Relaxed structures from a DFT study of these cases:
- O on C's site with added H near the interface of SiO2 on the polar faces of 4H-SiC
- O on C's site near the interface of SiO2 on the polar faces of 4H-SiC

They can include metastable forms and reference structures, such as a clean host or a free molecule. Learned potentials proposed many of the starting structures, and made any amorphous part.

A periodic cell (C90H9O64Si120, net moment 1 μB), relaxed in r2SCAN:
283
Lattice="11.0972 0 0 -0.4268 11.089 0 -0.8096 0.6209 25.9901" pbc="T T T"
C 4.071 4.635 0.492
C 4.939 1.635 0.629
C 3.181 7.625 0.612
C 10.862 0.107 0.741
C 7.972 1.039 0.712
C 1.895 2.38 0.739
C 0.982 5.3 0.711
C 6.169 6.863 0.68
C 8.288 9.024 0.683
C 2.327 10.557 0.738
C 10.025 3.05 0.764
C 7.044 3.89 0.753
C 9.195 6.068 0.794
C 0.194 8.287 0.785
C 5.313 9.814 0.764
Si 3.634 2.898 1.216
Si 2.764 5.853 1.155
Si 7.045 10.318 1.248
Si 6.607 2.175 1.321
Si 5.75 5.131 1.274
Si 7.865 7.32 1.335
Si 4.889 8.084 1.315
Si 1.905 8.817 1.326
Si 4.042 11.041 1.34
Si 1.469 0.658 1.358
Si 0.616 3.577 1.363
Si 8.749 4.32 1.363
Si -0.214 6.585 1.419
Si 9.995 9.497 1.36
Si 9.647 1.36 1.468
C 3.63 2.898 3.142
C 2.762 5.844 3.111
C 1.481 0.665 3.24
C 6.61 2.152 3.208
C 0.631 3.608 3.242
C 8.751 4.364 3.233
C 5.741 5.115 3.174
C 7.887 7.319 3.219
C 4.89 8.07 3.2
C 1.915 8.804 3.216
C 10.012 9.519 3.243
C 7.048 10.309 3.168
C 4.045 11.034 3.219
C 9.621 1.382 3.301
C -0.208 6.574 3.273
Si 6.185 0.426 3.829
Si 3.196 1.177 3.834
Si 8.327 2.637 3.845
Si 5.322 3.39 3.813
Si 2.351 4.127 3.802
Si 7.45 5.594 3.836
Si 4.46 6.341 3.81
Si 1.509 7.072 3.84
Si 6.603 8.571 3.821
Si 3.617 9.303 3.845
Si 0.226 1.894 3.901
Si 10.46 4.845 3.872
Si 9.593 7.804 3.876
Si 0.631 10.025 3.867
Si 8.738 10.75 3.879
C 6.186 0.418 5.719
C 3.196 1.172 5.737
C 8.344 2.643 5.708
C 5.328 3.385 5.71
C 2.354 4.129 5.715
C 7.453 5.596 5.731
C 4.465 6.345 5.72
C 1.506 7.073 5.74
C 6.599 8.566 5.725
C 3.617 9.299 5.739
C 0.222 1.896 5.778
C 10.462 4.853 5.752
C 9.594 7.807 5.761
C 0.633 10.029 5.766
C 8.735 10.756 5.764
Si 6.641 2.153 6.286
Si 8.748 4.365 6.349
Si 5.739 5.111 6.349
Si 1.497 0.668 6.396
Si 9.6 1.399 6.364
Si 3.623 2.896 6.354
Si 0.654 3.629 6.37
Si 2.775 5.842 6.378
Si -0.204 6.58 6.365
Si 7.873 7.327 6.356
Si 4.894 8.069 6.367
Si 1.918 8.797 6.384
Si 10.019 9.532 6.392
Si 7.023 10.28 6.38
Si 4.048 11.02 6.354
C 6.678 2.158 8.12
C 9.6 1.396 8.24
C 8.752 4.367 8.229
C 5.731 5.111 8.241
C -0.204 6.584 8.244
C 7.863 7.334 8.236
C 1.494 0.67 8.295
C 3.627 2.882 8.26
C 0.66 3.627 8.252
C 2.771 5.832 8.286
C 4.889 8.073 8.272
C 1.916 8.798 8.278
C 10.013 9.537 8.279
C 7.014 10.286 8.28
C 4.043 11.019 8.252
Si 4.989 1.672 8.705
Si 10.049 3.112 8.844
Si 7.017 3.865 8.806
Si 9.168 6.119 8.826
Si 7.894 0.929 8.882
Si 1.922 2.4 8.933
Si 4.042 4.585 8.928
Si 1.057 5.345 8.913
Si 6.162 6.834 8.892
Si 3.191 7.56 8.922
Si 0.2 8.303 8.902
Si 8.292 9.05 8.903
Si 5.302 9.804 8.928
Si 2.343 10.523 8.923
Si -0.655 11.267 8.907
H 5.481 1.778 10.111
C 10.023 3.103 10.709
C 6.994 3.871 10.667
C 9.151 6.126 10.68
C 7.899 0.915 10.804
C 1.836 2.416 10.844
C 1.036 5.341 10.827
C 6.139 6.833 10.795
C 3.18 7.543 10.835
C 0.166 8.286 10.795
C 8.264 9.049 10.8
C 2.277 10.475 10.816
C -0.68 11.268 10.8
C 4.029 4.521 10.854
C 5.253 9.854 10.851
Si 8.725 4.367 11.117
Si 1.443 0.663 11.425
Si 5.753 5.073 11.405
Si -0.276 6.561 11.409
Si 7.862 7.3 11.398
Si 1.859 8.762 11.437
Si 9.989 9.542 11.403
Si 6.993 10.299 11.448
Si 9.584 1.427 11.456
O 4.24 1.473 11.501
Si 6.761 2.217 11.511
Si 0.556 3.63 11.469
Si 2.75 5.812 11.479
Si 4.875 8.072 11.485
Si 3.881 10.922 11.632
Si 3.438 2.894 11.66
C 8.716 4.341 12.846
C 1.462 0.673 13.288
C 5.797 5.072 13.288
C -0.307 6.535 13.312
C 7.88 7.273 13.295
C 1.854 8.782 13.319
C 9.995 9.558 13.275
C 7.001 10.28 13.338
C 9.568 1.451 13.433
C 6.609 2.173 13.423
C 0.533 3.63 13.432
C 2.756 5.851 13.387
C 4.897 8.043 13.43
C 3.982 10.916 13.517
C 3.52 2.95 13.582
Si 7.619 5.442 13.823
Si 8.343 2.882 13.918
Si 10.171 4.801 13.878
Si 4.532 6.286 13.944
Si 1.393 7.066 13.923
Si 9.574 7.816 13.863
Si 0.595 10.039 13.907
Si 8.711 10.779 13.941
Si 6.148 0.412 13.995
Si 3.137 1.136 14.029
Si 0.203 1.872 14.009
Si 5.324 3.413 13.998
Si 6.642 8.525 13.978
Si 2.196 4.21 14.113
Si 3.528 9.177 14.099
C 8.718 4.44 15.177
H 1.24 7.13 15.372
O 9.516 7.952 15.495
O 6.057 0.436 15.612
O 5.518 3.624 15.628
O 4.754 6.149 15.577
O 6.967 8.57 15.613
O 0.637 10.205 15.557
O 8.714 10.524 15.576
O 2.921 1.015 15.656
O 0.398 1.655 15.673
O 1.895 4.513 15.714
O 3.283 8.89 15.702
Si 8.465 9.014 16.148
Si 1.487 0.536 16.258
H 8.703 4.492 16.263
Si 5.153 4.905 16.55
H 10.377 1.775 17.099
Si 2.353 5.123 17.15
Si 6.205 0.749 17.173
O 2.404 6.736 17.173
Si 3.051 8.224 17.172
O 7.428 1.788 17.341
O 3.836 4.539 17.416
O 6.231 5.291 17.686
O 8.729 8.966 17.718
O 4.865 1.457 17.767
O 4.523 8.161 17.823
O 6.053 10.404 17.895
O 1.182 11.5 17.858
O 10.001 1.549 17.962
O 2.075 9.107 18.114
Si 8.589 2.164 18.398
O 1.468 4.561 18.38
O 8.7 3.786 18.531
O 8.931 6.493 18.719
Si 5.554 9.063 18.665
Si 8.371 7.998 18.959
Si 1.455 10.331 18.974
O 6.76 8.069 19.074
Si 4.539 2.211 19.169
O 2.973 2.581 19.31
Si 5.859 5.042 19.284
O 5.463 3.486 19.439
Si 8.684 5.086 19.5
Si 1.864 3.68 19.693
O 0.038 10.019 19.667
O 8.15 1.457 19.788
H 4.807 5.932 19.766
O 4.818 9.546 20.005
O 0.51 2.977 20.241
O 7.21 5.235 20.157
O 2.479 10.682 20.202
O 4.962 1.157 20.311
O 9.021 8.603 20.296
O 9.792 4.876 20.652
Si 4.036 10.764 20.695
Si 10.07 9.703 20.837
O 2.427 4.633 20.908
Si 8.654 1.177 21.29
Si -0.538 3.612 21.319
O 9.245 11.003 21.333
O 9.488 2.495 21.748
O 1.056 6.708 21.749
O -0.239 9.037 22.086
O 7.335 0.931 22.214
Si 1.641 5.255 22.189
O 4.503 10.665 22.244
O 0.389 4.239 22.517
Si 0.197 7.646 22.753
Si 5.615 11.521 23.074
O 9.969 6.8 23.189
O 2.524 5.527 23.518
O 5.225 1.576 23.836
O 1.145 7.922 24.043
O 8.839 4.464 24.085
O 4.1 3.704 24.204
O 2.622 1.584 24.35
O 9.787 2.035 24.305
O 5.087 5.989 24.296
O 3.944 8.18 24.253
O 6.686 8.245 24.258
O 2.4 10.116 24.318
O 8.713 10.379 24.313
O 6.162 10.65 24.308
O 0.008 11.228 24.312
Si 9.598 5.88 24.458
Si 3.683 5.181 24.599
Si 4.071 2.21 24.739
Si 5.331 7.513 24.802
Si 2.451 8.561 24.753
Si 7.325 9.668 24.821
Si 1.506 11.316 24.885
Si 9.643 11.624 24.868
Si 8.812 3.123 25.027
O 7.462 2.138 25.303
O -0.085 5.667 25.271
O 8.561 6.775 25.336
H 1.003 3.012 25.634
H 6.264 4.502 25.648
H -0.635 8.862 25.68
H 4.47 10.443 25.662

A periodic cell (C90H9O64Si120, charge +1), relaxed in r2SCAN:
283
Lattice="11.0972 0 0 -0.4268 11.089 0 -0.8096 0.6209 25.9901" pbc="T T T"
C 4.066 4.649 0.493
C 4.934 1.648 0.636
C 3.176 7.64 0.617
C 7.965 1.053 0.722
C 1.89 2.395 0.745
C 0.976 5.314 0.714
C 6.162 6.879 0.689
C 8.282 9.04 0.693
C 2.322 10.573 0.745
C 10.856 0.123 0.751
C 10.017 3.064 0.772
C 7.037 3.904 0.763
C 9.189 6.081 0.801
C 0.189 8.303 0.792
C 5.307 9.83 0.773
Si 3.629 2.913 1.216
Si 2.759 5.868 1.152
Si 6.6 2.188 1.328
Si 5.742 5.146 1.276
Si 7.858 7.335 1.337
Si 4.881 8.1 1.319
Si 1.902 8.832 1.329
Si 7.038 10.334 1.253
Si 4.037 11.056 1.346
Si 1.464 0.674 1.362
Si 0.609 3.592 1.364
Si 8.743 4.332 1.37
Si -0.22 6.6 1.419
Si 9.988 9.512 1.363
Si 9.639 1.376 1.476
C 3.625 2.913 3.15
C 2.756 5.86 3.114
C 1.475 0.681 3.248
C 6.601 2.167 3.221
C 0.625 3.622 3.247
C 8.743 4.374 3.245
C 5.734 5.13 3.182
C 7.881 7.335 3.224
C 4.882 8.089 3.209
C 1.912 8.821 3.224
C 10.005 9.535 3.249
C 7.039 10.326 3.18
C 4.04 11.052 3.23
C 9.61 1.4 3.315
C -0.214 6.588 3.276
Si 6.176 0.443 3.841
Si 3.189 1.193 3.838
Si 5.316 3.405 3.817
Si 2.346 4.143 3.799
Si 7.444 5.61 3.836
Si 4.453 6.359 3.809
Si 1.503 7.088 3.836
Si 6.596 8.586 3.823
Si 0.218 1.909 3.901
Si 8.311 2.649 3.861
Si 10.454 4.86 3.87
Si 9.587 7.818 3.874
Si 3.612 9.325 3.854
Si 0.624 10.04 3.866
Si 8.731 10.764 3.882
C 6.176 0.436 5.743
C 3.188 1.191 5.75
C 8.318 2.652 5.742
C 5.321 3.402 5.723
C 2.349 4.146 5.718
C 7.449 5.612 5.734
C 4.458 6.366 5.722
C 1.501 7.091 5.739
C 6.593 8.581 5.73
C 0.211 1.91 5.782
C 10.455 4.866 5.754
C 9.59 7.821 5.762
C 3.612 9.329 5.764
C 0.625 10.043 5.768
C 8.727 10.768 5.771
Si 6.611 2.164 6.325
Si 8.743 4.381 6.348
Si 5.735 5.133 6.342
Si 1.487 0.679 6.39
Si 9.59 1.41 6.364
Si 3.617 2.916 6.35
Si 0.648 3.643 6.362
Si 2.768 5.862 6.369
Si -0.208 6.594 6.358
Si 7.87 7.343 6.351
Si 4.888 8.09 6.368
Si 1.911 8.813 6.382
Si 10.013 9.544 6.388
Si 7.016 10.292 6.383
Si 4.042 11.054 6.38
C 9.588 1.406 8.242
C 6.627 2.167 8.204
C 0.658 3.639 8.248
C 8.754 4.381 8.23
C 5.731 5.138 8.235
C -0.203 6.595 8.24
C 7.864 7.35 8.235
C 1.485 0.677 8.291
C 3.621 2.912 8.262
C 2.765 5.857 8.278
C 4.884 8.097 8.277
C 1.912 8.812 8.28
C 10.01 9.546 8.281
C 7.007 10.297 8.288
C 4.041 11.077 8.321
Si 4.941 1.736 8.807
Si 10.052 3.12 8.835
Si 7.021 3.903 8.803
Si 9.171 6.136 8.818
Si 7.889 0.933 8.88
Si 1.919 2.405 8.901
Si 4.04 4.63 8.908
Si 1.058 5.357 8.905
Si 6.163 6.86 8.885
Si 3.187 7.579 8.919
Si 0.197 8.31 8.9
Si 8.292 9.062 8.901
Si 5.297 9.821 8.938
Si 2.33 10.53 8.925
Si -0.664 11.275 8.9
O 5.138 2.056 10.514
C 10.063 3.098 10.702
C 7.031 3.916 10.657
C 9.162 6.141 10.672
C 7.855 0.943 10.795
C 1.931 2.382 10.811
C 4.041 4.59 10.829
C 1.05 5.337 10.822
C 6.152 6.857 10.788
C 3.18 7.556 10.835
C 0.161 8.279 10.797
C 8.266 9.064 10.801
C 2.254 10.454 10.816
C -0.69 11.275 10.798
C 5.255 9.847 10.866
Si 8.764 4.387 11.095
Si 1.446 0.653 11.42
Si 9.58 1.433 11.447
Si 6.681 2.252 11.368
Si 5.774 5.113 11.389
Si -0.269 6.553 11.409
Si 7.873 7.312 11.397
Si 1.847 8.742 11.444
Si 9.991 9.541 11.406
Si 3.568 2.903 11.528
Si 0.612 3.616 11.458
Si 2.758 5.83 11.471
Si 4.877 8.062 11.495
Si 6.994 10.302 11.456
Si 3.844 10.799 11.686
H 3.94 1.194 11.796
C 8.731 4.329 12.818
C 1.467 0.659 13.276
C 6.55 2.148 13.283
C 5.809 5.067 13.265
C -0.305 6.511 13.315
C 7.888 7.261 13.294
C 1.853 8.755 13.326
C 10.001 9.548 13.275
C 7.005 10.27 13.338
C 9.563 1.439 13.423
C 0.556 3.603 13.412
C 2.771 5.834 13.375
C 4.903 8.024 13.437
C 3.581 2.899 13.472
C 3.98 10.865 13.556
Si 7.624 5.425 13.801
Si 8.33 2.86 13.853
Si 10.179 4.768 13.863
Si 4.544 6.267 13.944
Si 1.396 7.035 13.931
Si 9.582 7.803 13.866
Si 0.602 10.023 13.909
Si 8.714 10.765 13.942
Si 6.147 0.398 13.973
Si 3.144 1.116 14.009
Si 0.208 1.855 14.006
Si 5.338 3.402 13.953
Si 6.65 8.51 13.985
Si 2.229 4.178 14.062
Si 3.524 9.131 14.128
C 8.679 4.37 15.145
H 1.244 7.087 15.38
O 9.526 7.942 15.494
O 6.093 0.515 15.579
O 2.919 1.057 15.634
O 5.53 3.588 15.58
O 4.778 6.113 15.568
O 6.98 8.563 15.612
O 0.666 10.203 15.55
O 8.725 10.516 15.572
O 0.395 1.638 15.664
O 1.97 4.443 15.673
O 3.276 8.839 15.719
H 8.643 4.388 16.231
Si 8.48 9.008 16.154
Si 1.502 0.537 16.257
Si 5.18 4.859 16.533
H 10.386 1.763 17.117
Si 2.385 5.062 17.128
Si 6.218 0.755 17.163
O 2.422 6.677 17.158
Si 3.043 8.175 17.195
O 7.449 1.779 17.347
O 3.869 4.486 17.4
O 6.266 5.238 17.658
O 8.759 8.966 17.717
O 4.879 1.459 17.757
O 4.515 8.135 17.842
O 6.038 10.381 17.833
O 1.218 11.477 17.848
O 10.013 1.52 17.975
O 2.047 9.055 18.115
O 1.482 4.497 18.339
Si 8.607 2.154 18.411
O 8.732 3.778 18.516
Si 5.568 9.05 18.647
O 8.959 6.488 18.708
Si 8.393 7.991 18.954
O 6.78 8.057 19.033
Si 1.465 10.304 18.974
Si 4.554 2.199 19.171
O 2.989 2.562 19.323
Si 5.885 5.023 19.265
O 5.48 3.472 19.442
Si 8.712 5.079 19.488
Si 1.87 3.658 19.688
H 4.833 5.927 19.718
O 0.044 10.029 19.671
O 8.153 1.458 19.797
O 4.87 9.545 20
O 7.234 5.227 20.135
O 0.518 2.959 20.241
O 2.51 10.646 20.183
O 4.983 1.138 20.301
O 9.03 8.601 20.293
O 9.813 4.868 20.643
Si 4.062 10.747 20.69
Si 10.075 9.704 20.84
O 2.42 4.642 20.882
Si 8.656 1.176 21.302
Si -0.525 3.602 21.32
O 9.243 10.999 21.337
O 1.055 6.71 21.747
O 9.496 2.493 21.753
O -0.233 9.04 22.088
O 7.336 0.934 22.224
Si 1.646 5.257 22.176
O 4.513 10.655 22.243
O 0.402 4.234 22.513
Si 0.199 7.647 22.755
Si 5.613 11.522 23.078
O 9.969 6.806 23.192
O 2.535 5.527 23.503
O 5.213 1.574 23.832
O 1.147 7.925 24.046
O 8.83 4.476 24.092
O 4.116 3.715 24.216
O 9.775 2.048 24.314
O 5.088 6.003 24.304
O 3.942 8.196 24.259
O 6.687 8.257 24.269
O 2.392 10.13 24.323
O 8.71 10.391 24.324
O 6.157 10.662 24.321
O 0.002 11.245 24.322
O 2.615 1.603 24.359
Si 9.594 5.89 24.461
Si 3.685 5.191 24.595
Si 4.071 2.219 24.741
Si 5.327 7.528 24.807
Si 2.447 8.575 24.754
Si 7.322 9.681 24.828
Si 1.501 11.332 24.89
Si 9.637 11.638 24.875
Si 8.801 3.136 25.033
O 7.449 2.153 25.314
O -0.09 5.673 25.276
O 8.559 6.786 25.344
H 0.999 3.026 25.64
H 6.257 4.513 25.658
H -0.638 8.879 25.686
H 4.463 10.46 25.671

A periodic cell (C90H9O64Si120, charge +1), relaxed in r2SCAN:
283
Lattice="11.0972 0 0 -0.4268 11.089 0 -0.8096 0.6209 25.9901" pbc="T T T"
C 4.071 4.629 0.488
C 4.936 1.629 0.624
C 3.181 7.616 0.607
C 10.86 0.098 0.736
C 7.971 1.03 0.707
C 1.893 2.374 0.736
C 7.044 3.883 0.749
C 0.981 5.293 0.71
C 6.172 6.855 0.674
C 8.289 9.014 0.679
C 2.324 10.549 0.731
C 10.023 3.042 0.763
C 9.194 6.059 0.794
C 0.191 8.277 0.781
C 5.313 9.806 0.758
Si 2.764 5.846 1.147
Si 3.632 2.893 1.206
Si 7.045 10.309 1.236
Si 1.466 0.65 1.349
Si 6.606 2.167 1.311
Si 5.75 5.124 1.266
Si 7.864 7.312 1.33
Si 4.89 8.074 1.303
Si 1.902 8.807 1.313
Si 4.041 11.033 1.328
Si 0.613 3.57 1.359
Si 8.749 4.311 1.36
Si -0.215 6.576 1.417
Si 9.993 9.488 1.353
Si 9.646 1.352 1.463
C 3.628 2.892 3.136
C 2.761 5.837 3.11
C 1.476 0.658 3.234
C 6.61 2.145 3.202
C 0.628 3.601 3.244
C 8.75 4.355 3.235
C 5.742 5.107 3.17
C 7.887 7.311 3.219
C 4.892 8.058 3.189
C 1.909 8.793 3.206
C 10.011 9.511 3.242
C 7.048 10.299 3.161
C 4.043 11.024 3.21
C 9.619 1.375 3.3
C -0.211 6.564 3.276
Si 6.186 0.417 3.812
Si 3.192 1.17 3.815
Si 8.325 2.629 3.84
Si 5.321 3.383 3.8
Si 2.348 4.12 3.794
Si 7.45 5.586 3.833
Si 4.46 6.331 3.8
Si 1.507 7.063 3.833
Si 6.602 8.563 3.812
Si 3.614 9.285 3.819
Si 0.223 1.886 3.896
Si 10.457 4.837 3.874
Si 9.592 7.796 3.872
Si 0.629 10.017 3.857
Si 8.737 10.743 3.872
C 6.184 0.408 5.703
C 3.192 1.164 5.721
C 8.341 2.635 5.711
C 5.327 3.378 5.703
C 2.35 4.122 5.714
C 7.453 5.589 5.736
C 4.465 6.333 5.718
C 1.503 7.064 5.742
C 6.599 8.559 5.723
C 3.611 9.269 5.706
C 0.216 1.89 5.782
C 10.457 4.844 5.764
C 9.594 7.802 5.763
C 0.632 10.023 5.763
C 8.734 10.751 5.764
Si 6.637 2.145 6.267
Si 3.62 2.891 6.329
Si 5.74 5.102 6.343
Si 4.039 10.985 6.289
Si 1.494 0.662 6.385
Si 9.593 1.392 6.365
Si 0.652 3.62 6.371
Si 8.742 4.355 6.356
Si 2.775 5.836 6.372
Si -0.207 6.573 6.364
Si 7.873 7.323 6.352
Si 4.893 8.058 6.351
Si 1.917 8.789 6.372
Si 10.019 9.528 6.386
Si 7.022 10.276 6.37
C 6.658 2.15 8.112
C 3.633 2.875 8.248
C 5.734 5.105 8.247
C 7.865 7.334 8.238
C 4.026 10.963 8.154
C 1.491 0.669 8.294
C 9.587 1.392 8.255
C 0.665 3.619 8.266
C 8.74 4.354 8.252
C 2.774 5.827 8.288
C -0.205 6.58 8.252
C 4.891 8.062 8.265
C 1.916 8.795 8.281
C 10.015 9.538 8.281
C 7.012 10.288 8.282
Si 4.957 1.604 8.585
Si 6.995 3.843 8.815
Si 9.165 6.114 8.827
Si 7.869 0.934 8.886
Si 1.942 2.393 8.925
Si 10.052 3.105 8.851
Si 4.048 4.584 8.92
Si 1.061 5.344 8.913
Si 6.167 6.832 8.887
Si 3.195 7.559 8.915
Si 0.203 8.304 8.899
Si 8.296 9.052 8.9
Si 5.299 9.796 8.896
Si 2.353 10.529 8.89
Si -0.659 11.268 8.906
H 5.301 1.346 9.934
C 10.054 3.097 10.723
C 6.933 3.811 10.7
C 9.147 6.116 10.685
C 7.814 0.951 10.839
C 1.049 5.347 10.832
C 6.153 6.845 10.798
C 3.192 7.565 10.834
C 0.195 8.312 10.799
C 8.282 9.059 10.805
C 5.278 9.854 10.84
C 2.358 10.573 10.814
C -0.682 11.287 10.811
C 1.951 2.406 10.861
C 4.042 4.565 10.86
Si 8.721 4.346 11.119
Si 1.461 0.685 11.439
Si 5.76 5.105 11.422
Si -0.263 6.569 11.41
Si 7.874 7.308 11.403
Si 1.901 8.807 11.437
Si 10.005 9.552 11.413
Si 9.571 1.441 11.476
Si 0.605 3.632 11.48
Si 2.754 5.842 11.483
Si 4.885 8.079 11.486
Si 7.008 10.292 11.462
O 4.803 1.702 11.6
Si 6.632 2.196 11.597
Si 3.989 10.974 11.627
Si 3.543 2.953 11.684
C 8.718 4.337 12.848
C 1.473 0.687 13.298
C 5.805 5.087 13.307
C -0.296 6.546 13.312
C 7.891 7.28 13.301
C 1.87 8.81 13.314
C 10.007 9.568 13.284
C 0.552 3.637 13.434
C 2.768 5.868 13.392
C 4.906 8.064 13.431
C 7.01 10.289 13.353
C 9.575 1.46 13.457
C 6.629 2.192 13.49
C 4.001 10.964 13.502
C 3.543 2.961 13.596
Si 7.631 5.451 13.827
Si 10.185 4.81 13.867
Si 1.405 7.088 13.921
Si 9.585 7.826 13.873
Si 0.604 10.053 13.919
Si 6.17 0.419 14.044
Si 0.215 1.884 14.024
Si 8.369 2.897 13.952
Si 4.539 6.31 13.961
Si 6.653 8.53 13.991
Si 8.723 10.782 13.962
Si 3.14 1.154 14.051
Si 5.343 3.441 14.058
Si 2.204 4.23 14.125
Si 3.538 9.202 14.098
C 8.732 4.438 15.179
H 1.248 7.169 15.368
O 9.524 7.955 15.503
O 6.048 0.408 15.647
O 4.767 6.184 15.589
O 6.975 8.569 15.62
O 0.645 10.22 15.564
O 8.721 10.523 15.59
O 2.932 1.021 15.669
O 0.415 1.672 15.681
O 5.529 3.666 15.674
O 1.905 4.532 15.72
O 3.297 8.925 15.698
Si 8.471 9.012 16.168
Si 1.493 0.547 16.278
H 8.725 4.491 16.264
Si 5.157 4.955 16.59
H 10.401 1.824 17.135
Si 6.217 0.745 17.209
Si 2.348 5.155 17.162
O 2.397 6.769 17.156
Si 3.059 8.252 17.174
O 7.443 1.786 17.333
O 3.834 4.585 17.434
O 6.231 5.338 17.723
O 8.727 8.961 17.734
O 4.877 1.459 17.785
O 4.532 8.175 17.817
O 1.606 0.428 17.873
O 6.076 10.404 17.925
O 10.008 1.561 17.978
O 2.087 9.138 18.111
Si 8.591 2.172 18.409
O 1.461 4.583 18.381
O 8.691 3.795 18.529
O 8.927 6.492 18.725
Si 5.556 9.065 18.686
Si 8.367 7.995 18.98
Si 1.453 10.343 18.99
O 6.756 8.068 19.098
Si 4.542 2.222 19.183
O 2.977 2.601 19.294
Si 5.865 5.056 19.322
O 5.471 3.496 19.436
Si 8.689 5.087 19.512
Si 1.865 3.693 19.693
O 0.033 10.015 19.666
O 8.142 1.46 19.79
H 4.812 5.936 19.817
O 4.796 9.552 20.008
O 0.517 2.979 20.238
O 7.222 5.235 20.185
O 2.469 10.697 20.22
O 4.952 1.168 20.328
O 9.022 8.6 20.311
O 9.806 4.876 20.649
Si 4.027 10.774 20.711
Si 10.071 9.704 20.845
O 2.431 4.643 20.905
Si 8.654 1.179 21.293
Si -0.529 3.61 21.32
O 9.246 11.007 21.33
O 9.491 2.497 21.743
O 1.051 6.71 21.746
O -0.236 9.041 22.092
O 7.337 0.931 22.217
Si 1.643 5.261 22.188
O 4.505 10.665 22.253
O 0.397 4.237 22.517
Si 0.193 7.645 22.754
Si 5.62 11.521 23.08
O 9.965 6.798 23.189
O 2.526 5.536 23.515
O 5.232 1.577 23.84
O 1.141 7.916 24.045
O 8.839 4.459 24.084
O 4.087 3.699 24.197
O 3.945 8.169 24.249
O 6.688 8.239 24.25
O 2.621 1.575 24.343
O 9.788 2.029 24.301
O 5.092 5.978 24.293
O 2.402 10.107 24.314
O 8.714 10.37 24.308
O 6.165 10.646 24.312
O 0.007 11.22 24.307
Si 9.596 5.875 24.455
Si 3.683 5.178 24.592
Si 4.068 2.206 24.733
Si 2.451 8.552 24.746
Si 5.334 7.504 24.794
Si 7.327 9.659 24.815
Si 1.506 11.307 24.876
Si 9.643 11.616 24.861
Si 8.813 3.116 25.022
O 7.464 2.129 25.301
O -0.088 5.659 25.271
O 8.559 6.767 25.338
H 0.998 3.008 25.63
H 6.268 4.498 25.644
H -0.644 8.847 25.676
H 4.469 10.434 25.655
